Simulation summary

A neutral Ti-on-Zr antisite (site 2 of 2) in Hf2Zr2TiS10 (Cm) (30-atom cell) was studied in HSE06+D3(BJ), where its calculated max. energy gap near E_F equals 1.344 eV and its calculated ε(lowest unoccupied) − ε(highest occupied) equals 1.344 eV.